{"formula": "reaction Ru(CH3)Cp(CO)2* + O* → Ru(CH3)Cp(CO)* + CO2* on Ru(0001)", "xc": "harmonic transition-state theory on optB88-vdW//rev-vdW-DF2", "remark": "the same calculation in rev-vdW-DF2 missed its lab check on barriers; a lower path, on which other bonds change too, may exist", "log10 of the site-normalized forward rate constant in s⁻¹ at unit coverages, 200 °C": -5.4, "log10 of the site-normalized forward rate constant in s⁻¹ at unit coverages, 300 °C": -2.3, "log10 of the site-normalized forward rate constant in s⁻¹ at unit coverages, 400 °C": -0.1, "log10 k_b (s⁻¹ per site, unit coverages) at 300 °C": 5.4}
{"formula": "gas-phase dissociation GaMe(OSiH3)⁺ → Ga(OSiH3)⁺ + CH3", "xc": "ωB97M-V//ωB97X-D3(BJ)", "remark": "not checked against measurements", "0 K dissociation energy [eV]": 3.83}
{"formula": "a-InGaZnO (In:Ga:Zn = 1:3:6)", "case": "Ga atom (neighbours O at 1.82, 1.88 and 1.90 Å; nearest metal Zn at 2.90 Å; 1.72 Å from the defect) with the most spin in its sphere at an O vacancy (charge +1; the missing O was bonded to 2 Ga and 1 Zn; nearest metals Ga at 1.7 Å, Ga at 1.7 Å, Zn at 2.0 Å, Zn at 3.1 Å and Zn at 3.5 Å)", "xc": "HSE06 on r2SCAN geometries", "remark": "a learned potential made the glass; this form is never the stable one in HSE06", "integrated s spin density within the atom's PAW sphere [electrons]": 0.140, "p spin population ρ_p inside the atom's PAW sphere [electrons]": 0.127, "d-projected spin population within the atomic PAW sphere [electrons]": 0.007}
{"formula": "cubic carbon (C)", "sg": "Fd-3m", "case": "carbon recoil atom, bonded to 4 C, 184-atom cell at 0 K, kicked along [-0.04 -0.73 1], 35° from pointing at a bonded neighbour, on a line that passes 0.4 Å from the C atom 2.5 Å ahead, one trajectory after a recoil of 27.1 eV", "xc": "r2SCAN molecular dynamics", "number of carbon vacancies remaining": 0.00, "total number of atoms left in interstitial, off-lattice or antisite positions": 2, "number of atoms that replaced another atom of the same element": 0.00, "final displacement of the primary knock-on atom [angstrom]": 0.8}
{"formula": "gas-phase reaction PH2Ph → PH2 + Ph", "xc": "a collision-limit estimate on PBE0-D3(BJ)", "remark": "not checked against measurements; a structure keeps a stray imaginary mode", "log₁₀ of the upper-bound high-pressure-limit rate coefficient in s⁻¹ at 200 °C": -19.1, "log₁₀ of the upper-bound high-pressure-limit rate coefficient in s⁻¹ at 300 °C": -12.6, "log₁₀ of the upper-bound high-pressure-limit rate coefficient in s⁻¹ at 400 °C": -8.0}
{"formula": "monoclinic indium gallium zinc oxide (InGaZnO4)", "sg": "P2/m", "case": "substitutional Al impurity at the Zn site paired with a substitutional N impurity at the O site, Ga and Zn ordered in rows, charge +1, spin 1/2, on the O site with 2 Ga and 2 Zn at a mean 2.03 Å, about Cs symmetry, nucleus: Ga with 4 O at 1.87 to 2.17 Å and 1 N at 1.96 Å, 1.96 Å from the atom with the most spin, mean of 2 alike", "xc": "HSE06", "remark": "the isotropic part lacks core polarization", "smallest-magnitude principal value of the ⁶⁹Ga hyperfine tensor [MHz]": -107, "intermediate-magnitude principal value of the ⁶⁹Ga hyperfine tensor [MHz]": -109, "largest-magnitude principal value of the ⁶⁹Ga hyperfine tensor [MHz]": -113}
{"formula": "a free-standing (-111) film of 3 cation layers cut from monoclinic (P21/c) Hf0.5Zr0.5O2", "case": "Hf and Zr in alternate planes, with 4 × (O replaced by 2 F) on each face per 44 Å² cell", "xc": "HSE06 on r2SCAN+rVV10 geometries", "remark": "not checked against measurements", "γ_surf (mean of both faces, relative to the crystal and free HF and H2O at 0 K) [J/m^2]": -1.0, "formation energy relative to bulk monoclinic P21/c and gas-phase HF and H2O at 0 K [meV per cation]": -458.5, "ΔE_rxn per O exchanged for 2 F (clean-slab reference, HF consumed, H2O formed, negative if favored) [eV]": -1.431, "absolute vacuum-level difference between the two surfaces [eV]": 0.02, "ionization energy shift with respect to the bare film (referenced to the bulk band edge, average of both faces) [eV]": 2.76}
{"formula": "Si(100)-(2×1) slab, one OH plus one H per dimer, every OH on the same row side, after Cl substitution of 1.7 OH per square nanometre", "case": "1.18 nm² cell", "xc": "HSE06//r2SCAN+rVV10", "remark": "r2SCAN+rVV10 missed its lab check on level shifts", "modification-induced vacuum level shift, measured against the potential deep inside the slab [eV]": 0.62}
{"formula": "chlorine-passivated (2×1) reconstruction of the germanium (001) surface, outside the reaction site", "case": "reaction SiH2Cl2(g) → SiH2Cl* + Cl* (dissociative adsorption) at the two atoms of one dimer (bare Ge and bare Ge), 2.56 nm² cell", "xc": "HSE06-D3(BJ)//r2SCAN+rVV10 with a ωB97M-V cluster correction", "remark": "not checked against measurements", "precursor-state adsorption energy before reaction (negative = bound) [eV]": -0.85, "reaction energy relative to the separated reactants [eV]": -1.48}
{"formula": "shorted capacitor of monoclinic (P21/c) Hf0.5Zr0.5O2 (001) between Ti-ended TiN(111) electrodes", "case": "8 cation planes thick, ordered alloy, clamped to the polar phase's lattice, twofold axis a along the polar phase's long axis, rock-salt TiN strained to fit the film, abrupt single-domain model", "xc": "r2SCAN+rVV10", "remark": "not checked against measurements", "out-of-plane E-field magnitude inside the film [MV/cm]": 0.2}
{"formula": "HfO2 + 6.25 at.% Er (cation basis), orthorhombic Pbca, antipolar, with 1.56% of O sites empty to balance the dopant charge", "case": "stress-free, one quasi-random Hf30Er2O63 cell", "xc": "r2SCAN+rVV10", "remark": "not checked against measurements", "minimum pseudocubic lattice parameter [angstrom]": 5.021, "intermediate edge length of the pseudocubic cell [angstrom]": 5.066, "largest pseudocubic lattice parameter [angstrom]": 5.233}
{"formula": "aqueous cleavage of the Si-O bond of Si(OH)2-O in the ring Si(OH)2O(Si(OH)2O)2 (a cluster model of strained SiO2) by F⁻", "case": "3 further explicit waters, etchant at 1 mol/L, associative path", "xc": "LC-ωPBE-D3(BJ)/SMD//B3LYP-D4", "remark": "this method missed its lab check", "ΔG‡ at 25 °C (maximum rise in G from the reactants or any prior minimum) [kJ/mol]": 59.9, "log10 of the pseudo-first-order Eyring rate constant per bond in s⁻¹ at 25 °C and 1 mol/L etchant": 2.3}
{"formula": "amorphous In-Ga-Zn oxide (In:Ga:Zn = 2:1:2)", "case": "Ga atom (bonded to 4 O; 3.24 Å from the defect) at interstitial H (charge -1; as H on metal; nearest metals Ga at 1.6 Å, Ga at 2.1 Å, Zn at 2.9 Å, Ga at 3.2 Å and Ga at 3.2 Å)", "xc": "LAK on r2SCAN geometries", "remark": "such values missed their lab check; a learned potential made the glass; usually not the lowest form at this charge", "⁷¹Ga quadrupolar coupling constant C_Q [MHz]": 26.6}
{"formula": "CH2CHCHC* → CHCHCHC* + H* on the Si-terminated CoSi2(111) surface", "xc": "rev-vdW-DF2", "length of the breaking C-H bond in the transition state [angstrom]": 1.55, "imaginary frequency of the transition state (magnitude, rigid slab) [cm-1]": 892, "Q_ads^TS (Bader, net) [e]": -1.66, "zero-point energy contribution to the forward activation barrier [eV]": -0.15}
{"formula": "gas-phase dissociation SiMe2(OMe)⁺ → SiMe(OMe) + CH3⁺", "xc": "ωB97M-V//ωB97X-D3(BJ)", "remark": "not checked against measurements", "0 K dissociation energy [eV]": 5.97}
{"formula": "Ce-doped t-HfO2 (P42/nmc, 6.25% Ce on cation sites)", "case": "clamped to the polar phase's (001) plane at 0% biaxial strain, in its own lowest orientation, one quasi-random Hf30Ce2O64 cell", "xc": "r2SCAN+rVV10", "mean net Bader charge of Ce [e]": 2.42, "mean net Bader charge of Hf [e]": 2.74, "mean net Bader charge of O [e]": -1.36}
{"formula": "gas-phase dissociative ionization e⁻ + RuCpEt(CO) → RuCpEt⁺ + CO + 2 e⁻", "xc": "B2GP-PLYP-D3(BJ)//ωB97X-D3(BJ)", "remark": "not checked against measurements", "0 K thermochemical threshold energy [eV]": 9.02}
{"formula": "wurtzite AlN doped with 16.7% B on the cation sites", "case": "(0001) film at -3% biaxial strain, one quasi-random Al40B8N48 cell", "xc": "LDA", "remark": "not checked against measurements", "lattice parameter a [angstrom]": 2.912, "cell length c [angstrom]": 4.898}
{"formula": "free-standing (100) slab of nonpolar orthorhombic (Pbcn) HfO2 with 6 cation layers", "case": "indexed on a 4.9 × 5.7 × 5.2 Å cell, in-plane lattice relaxed, with areas as cut, bare", "xc": "HSE06 on r2SCAN+rVV10 geometries", "remark": "not checked against measurements; the k-mesh can miss a band edge", "mean electron affinity χ of the two faces, referenced to the bulk conduction band minimum [eV]": 2.59}
{"formula": "a-InGaZnO (In:Ga:Zn = 1:1:2)", "case": "O atom (bonded to 1 In and 3 Zn; 3.97 Å from the defect) at interstitial H (charge -1; as H on metal; nearest metals In at 1.8 Å, In at 1.9 Å, Zn at 2.2 Å, Zn at 2.9 Å and Zn at 3.2 Å)", "xc": "r²SCAN", "remark": "such values missed their lab check; a learned potential made the glass; usually not the lowest form at this charge; includes a lasting rearrangement of the glass", "NQCC C_Q for ¹⁷O [MHz]": 4.21, "asymmetry parameter of the nuclear quadrupole interaction": 0.47}
{"formula": "polar orthorhombic (Pca21) HfO2 with Sc on 6.25% of the cation sites and compensating vacancies on 1.56% of the O sites", "case": "(001) film at +1% biaxial strain, one quasi-random Hf30Sc2O63 cell", "xc": "PBEsol", "remark": "not checked against measurements", "lattice parameter a [angstrom]": 5.273, "unit-cell edge b [angstrom]": 5.068, "cell length c [angstrom]": 5.022}
{"formula": "In2O3:Sc (Ia-3, 6.25% of In sites, [Sc] = 1.9×10²¹ cm⁻³)", "case": "periodic array of neutral dopants, site beside 6 O, at the undoped r2SCAN lattice, site symmetry 2, no spin-orbit coupling", "xc": "HSE06 on r2SCAN geometries", "remark": "not checked against measurements; another form is close in energy, and other methods may prefer it", "shift of the valence band maximum on doping, referenced to the host atomic cores [eV]": 0.003, "valence-band-edge spectral weight after doping [%]": 92, "VBM weight on Sc [%]": 0.1, "CBM energy of the doped crystal relative to the pristine CBM, after alignment at the host cores [eV]": 0.190, "Bloch character retained by the conduction band edge [%]": 97, "fraction of the conduction band edge state on scandium [%]": 1.2}
{"formula": "clean (110) surface of tungsten", "case": "O atom (bonded to 3 W of the surface; one of 2 alike) of reacted O2 (split into 2 × O (on W)), coverage 0.88 per nm²", "xc": "r2SCAN on r2SCAN+rVV10 geometries", "remark": "other products may be lower", "Bader charge on O in the ground state [e]": -1.14, "final-state Bader charge of O, including the core-hole charge [e]": -0.77, "screening electrons gained by the adsorbate with the core hole (Bader count, which overstates charge transfer)": 0.65}
{"formula": "gas-phase ion-pair formation e⁻ + SnH3Ph → SnH2Ph⁺ + H⁻ + e⁻", "xc": "ωB97M-V//ωB97X-D3(BJ)", "remark": "not checked against measurements", "0 K thermochemical threshold energy [eV]": 9.16}
{"formula": "the reaction CH* → C* + H* on Al/Sc-terminated Al3Sc(111) precovered with 14.6 N per nm²", "case": "1.16 nm² cell", "xc": "optB88-vdW//rev-vdW-DF2", "remark": "the same calculation in rev-vdW-DF2 missed its lab check on clean surfaces' barriers; the surface itself rearranges; the layer rearranges into a lower form than its reference; the layer has a lower arrangement that the search missed; the barrier may be too high, as the path starts above the reactants' lowest state; counts from the reactant's rearranged layer; may include a further rebuilding of the surface", "intrinsic activation energy of the surface step, from the adsorbed reactant [eV]": 1.90}
{"formula": "a-SiO2 with 4.1 F/nm²", "case": "etch step (*O)2SiF2 + Cl(g) → (*O)SiClF2 + *O• (Cl• breaking the Si-O back bond, from the Si side; once the site has reacted with 1 HF), at a site where one Si atom starts bonded to F at 1.56, F at 1.57, O at 1.60, O at 1.60 Å, 1.45 nm² cell", "xc": "transition-state theory on rev-vdW-DF2//r2SCAN+rVV10", "remark": "r2SCAN+rVV10 missed its lab check on barriers; one patch of a glass that a learned potential made; one site of one small amorphous model; semilocal DFT tends to lower or remove radicals' barriers; the surface is metastable, as it has a lower form; without the halogen atom's spin-orbit coupling", "log10 of the rate in s⁻¹ at which a free site reacts over the barrier with the gas at 1 Torr, 25 °C": -10.6, "log10 of the rate in s⁻¹ at which a free site reacts over the barrier with the gas at 1 Torr, 250 °C": -4.5, "log10 of the rate in s⁻¹ at which a free site reacts over the barrier with the gas at 1 Torr, 600 °C": -1.1}
{"formula": "AlN(10-10), with one OH on each top Al and one H on each top N", "case": "band of the Al-O stretch of OH bonded to Al (one mode per cell), 0.9 nm² cell", "xc": "r2SCAN+rVV10", "remark": "not checked against measurements", "I_IR per cell (E ⊥ surface) [km/mol]": 410}
{"formula": "Si0.5Ge0.5(100)-(2×1):H with one H per dimer atom", "case": "C atom (in C5H3F6O2; bonded to H and 2 C) of reacted hexafluoroacetylacetone (enol) (turned into C5H3F6O2 (with H from the slab, on Si)), coverage 0.82 per nm²", "xc": "r2SCAN on r2SCAN+rVV10 geometries", "remark": "one random arrangement of the alloy; other products may be lower", "Bader charge on C in the ground state [e]": -0.09, "final-state Bader charge of C, including the core-hole charge [e]": -1.23, "screening electrons gained by the adsorbate with the core hole (Bader count, which overstates charge transfer)": 0.10}
{"formula": "Rh/TiN/Rh trilayer of fcc Rh(111) and rock-salt TiN(001), the TiN being 6 atomic planes thick", "case": "listed from the bottom up, matched at 16:11:16 surface cells, strained by up to 1.6%, each crystal's close-packed rows turned from the last one's by 4° then 4°, the two leads twinned", "xc": "LDA + Landauer transport", "remark": "the same calculation in r2SCAN missed its lab check on sharp joins of pure metals; an idealized interface; its magnetic state is unsure", "AR_↑ [fΩ m²]": 7.60, "AR_↓ [fΩ m²]": 7.60}
{"formula": "OH-covered wurtzite CoO(0001) (5.7 bridging OH/nm²) as a model for the native oxide on Co", "case": "reaction BuSH → SBu* + H* (by S-H scission; BuSH = butanethiol), 1.40 nm² cell", "xc": "rev-vdW-DF2//r2SCAN+rVV10", "remark": "r2SCAN+rVV10 missed its lab check on barriers; a lower path may exist; an unconfirmed saddle; includes a rearrangement of the surface; this method nearly closes the oxide's gap", "activation barrier relative to the adsorbed state [eV]": 0.34}
{"formula": "vapor-phase conversion of Pt(CH3)2(CO) into PtH2(CH3)2(CO) via H2 oxidative addition", "xc": "CCSD(T)//ωB97X-D3(BJ)", "remark": "the same calculation in ωB97M-V missed its lab check on activation energies; strong spin-orbit coupling is left out; its basis overbinds saddles with such heavy atoms, so the barrier is probably too low", "enthalpy of the activated complex at 298 K relative to the separated-reactant asymptote (triplet route, elementary step 1 of 2) [kJ/mol]": 195.8}
{"formula": "gaseous CdO", "case": "name: cadmium monoxide", "xc": "CCSD(T)//ωB97X-D3(BJ)", "remark": "not checked against measurements; spin-contaminated; the neutral has a lower form", "vertical ionisation energy (VIE) [eV]": 8.52}